Calculated properties

compound & space group & case & method & remark & energy of formation [eV] \\
\hline
alpha-moly disilicide & - & neutral interstitial O atom (O_{i}), Si-rich limit, 27-atom supercell & PBEsol & - & 1.82 \\
Cd5ZnS2Se4 & #156 & neutral Se on the S site (Se_{S}) (site 1 of 2), 36-atom cell, μ_i = μ_i(pure element) & PBEsol & - & 0.13 \\
t-zirconium oxide & - & neutral O vacancy (V_{O}), Zr-rich limit, 24-atom supercell & PBE & doubtful: it includes the strain energy of another functional's geometry & 0.62 \\
SnSi5C6 & #156 & neutral Sn vacancy (V_{Sn}), 48-atom cell, μ_i = μ_i(pure element) & LDA & doubtful & 4.34 \\